Q: What does Boltzmann equation in PET-MAD, on a structure that the potential relaxed and DFT didn't give for LuRh3O6 (C2/m) (temperature: 300)?
A: The average lattice thermal conductivity at 300 K from the Boltzmann transport equation with a machine-learned potential is 19.80 W m⁻¹ K⁻¹, the κ$_{L}$ along the highest-κ$_{L}$ direction (BTE, MLIP, 300 K) is 29.74 W m⁻¹ K⁻¹, the lowest directional lattice thermal conductivity at 300 K from the Boltzmann transport equation with a machine-learning interatomic potential is 7.44 W m⁻¹ K⁻¹, the ratio of maximum to minimum directional lattice thermal conductivity at 300 K from the Boltzmann transport equation with a machine learning interatomic potential is 4.00, the MLIP-BTE average κ$_{lat}$ at 300 K with no isotope scattering is 19.82 W m⁻¹ K⁻¹ and the average phonon linewidth-to-frequency ratio at 300 K from the Boltzmann transport equation with a machine-learned interatomic potential is 0.87 %.

Q: What does Boltzmann equation in PET-OMat, on a structure that the potential relaxed and DFT didn't give for orthorhombic BaHfV$_{2}$O$_{6}$ (Cmc2$_{1}$) (temperature: 300)?
A: The average lattice thermal conductivity at 300 K from the Boltzmann transport equation with a machine-learned potential is 2.71 W m⁻¹ K⁻¹, the κ$_{L}$ along the highest-κ$_{L}$ direction (BTE, MLIP, 300 K) is 3.35 W m⁻¹ K⁻¹, the lowest directional lattice thermal conductivity at 300 K from the Boltzmann transport equation with a machine-learning interatomic potential is 1.78 W m⁻¹ K⁻¹, the ratio of maximum to minimum directional lattice thermal conductivity at 300 K from the Boltzmann transport equation with a machine learning interatomic potential is 1.88, the MLIP-BTE average κ$_{lat}$ at 300 K with no isotope scattering is 2.72 W m⁻¹ K⁻¹ and the average phonon linewidth-to-frequency ratio at 300 K from the Boltzmann transport equation with a machine-learned interatomic potential is 2.60 %.